Computed values

amorphous InGaZnO4, O atom (neighbours Ga at 1.90 Å (which has 3 O), Zn at 2.03 Å (4 O), In at 2.18 Å (6 O), In at 2.64 Å (6 O); 2.86 Å from the defect) at an O vacancy (charge +1; the missing O was bonded to 1 Ga and 2 Zn; nearest metals Ga at 1.7 Å, Zn at 2.1 Å, Zn at 2.4 Å, Ga at 3.2 Å and Ga at 3.4 Å) by DFT (r2SCAN) (remark: a learned potential made the glass; it may ionize in a larger cell; this form is never the stable one in HSE06) => local s spin magnetization inside the PAW sphere 0.010 electrons, l = 1 projected spin population in the atom's PAW augmentation sphere 0.042 electrons
bare NiSi(010), in the setting Pnma, whose b is the shortest axis, surface Si atom (bonded to 4 Ni and Si, and to Cl of the adsorbate; 0.1 Å above the adsorbate-free surface's top heavy atom) beside reacted HCl (split into Cl (on Si) and H (on Si)), coverage 0.89 per nm² by r2SCAN on r2SCAN+rVV10 geometries (remark: the thin slab distorts; the surface is metastable, as it has a lower form; other products may be lower) => atoms-in-molecules (AIM) charge on Si in the ground state 0.89 e, Bader atomic charge q(Si) in the core-hole final state, hole charge counted 0.11 e
the reaction RhCp(CO)* → Rh(Cp)* + CO* on Al/Rh-terminated RhAl(110) by harmonic transition-state theory on rev-vdW-DF2 (remark: this method missed its lab check on barriers) => lg(k_fwd/s⁻¹) at 200 °C 7.8, lg(k_fwd/s⁻¹) at 300 °C 8.7, lg(k_fwd/s⁻¹) at 400 °C 9.3, log10 of the reverse rate constant in s⁻¹ at 300 °C, per site at unit coverages 7.6
amorphous In-Zn oxide (In:Zn = 1:3), O atom (of a hydroxyl; neighbours Zn at 1.94 Å (which has 4 O), Zn at 1.97 Å (4 O), Zn at 2.09 Å (4 O); H at 1.015 Å; 1.02 Å from the defect) at interstitial H (charge +1; as a hydroxyl; nearest metals Zn at 2.4 Å, Zn at 2.5 Å, Zn at 2.5 Å, Zn at 2.5 Å and In at 2.6 Å), 1 eV broadening, energy scale calibrated to ZnO's measured peak by LAK with a full core hole on r2SCAN geometries (remark: such values missed their lab check; a learned potential made the glass) => O K-edge absorption onset at a cross section of 0.25 Mb 533.75 eV, centre of gravity of the oxygen K-edge X-ray absorption spectrum over 528–548 eV 540.07 eV, position of the 1st of 4 absorption peaks at the O K edge 537.3 eV, energy position of oxygen K-edge XANES peak 2 of 4 538.9 eV, E_peak (O K-edge absorption, peak 3 of 4) 541.6 eV, E_peak (O K-edge XAS, peak 4 of 4) 546.2 eV